Compound; Case; Method; Average Ca–O(carboxyl) bond length [Å]; d_avg(Ca–OH₂) [Å]; Number of H-bonds donated by the solute to the outer waters; Total number of HBs accepted from the outer solvating waters
[Ca(C₂HO₄)(H₂O)₆]⁺(aq); "dodecahedral, singlet, ligand bound by 2 carboxyl O, protonated at carboxyl O; ligand, in any protonation state: oxalate"; B3LYP-D4/C-PCM with 12 explicit outer waters; 2.524; 2.498; 12; 5